Simulation summary

| formula | system | theory | remark | result |
|---|---|---|---|---|
| amorphous SrTiO3 | reaction Sr-O + H2 → Sr-H + H-O of one molecule with one Sr-O bond, at one 2.59 Å bond picked as typical, with the attacked Sr bonded to 7 O, and the leaving O to 1 Ti and 3 Sr at angles of 89°, 97° and 110° to the bond, at the transition state | r2SCAN+rVV10 | a learned potential made the glass; other bonds change too; reducing the cations instead may be far more favourable; the attacked bond doesn't fully break | Bader charge of the attacked Sr 1.62 e; Bader charge of the leaving O -1.29 e; Bader charge of the molecule's attacking H -0.52 e; Bader charge of the transferred H 0.46 e |
| AlN(10-10) with one NH2 on each surface Al atom and one H on each surface N atom | N atom (in C3H10AlN2O; bonded to H, N and Al; accepting an H bond from N) of the adsorbed product of the step N-AlMe(OiPr)* + N2H4 → N-Al(OiPr)(NHNH2)* + CH4 (earlier: AlMe2(OiPr) monomer binds at N-H and loses Me as CH4), θ = 1.08 nm⁻² | PBEsol ΔSCF on r2SCAN+rVV10 geometries | its lab check passed, but had no case like this; the product may have lower forms | core-level N 1s binding energy (from the vacuum level of the adsorbate-free surface, calibrated to one measured line) 402.83 eV; core-level N 1s binding-energy shift (relative to the substrate's own line) 1.88 eV |